- SrCo2Sn2 (I4/mmm): HSE06 volume 20.8 Å³/atom
- Sr2Au3Sn (R-3m): r2SCAN+D3(BJ)-ATM+SOC volume 23.5 Å³/atom
- CaRhGeSi2 (I4mm): HSE06 lowest optical phonon at the zone centre (negative if imaginary) 116.3 cm⁻¹
- Tl2MnSnS4 (I-42m): PBEsol (remark: doubtful: the result may have an error that comes from the set-up or the analysis) largest spin moment on one atom 4.125 μB